DFT results

| Compound | Space group | System | Method | Remark | Kink creation energy [meV] | Average thermal kink spacing estimated at 25 °C for non-interacting kinks [nm] | Average thermal kink spacing estimated at 200 °C for non-interacting kinks [nm] | Average thermal kink spacing estimated at 400 °C for non-interacting kinks [nm] |
|---|---|---|---|---|---|---|---|---|
| Ni | Fm-3m, no. 225 | kink in a densely packed, square-faceted step of type A on the (111) facet, derived from the unreconstructed high-index (9 7 13) face with one kink every 6.1 Å and 8.2 Å wide terraces | LDA on rescaled PBEsol geometries | the same calculation in r2SCAN+rVV10 missed its lab check | 200 | 300 | 17 | 4.1 |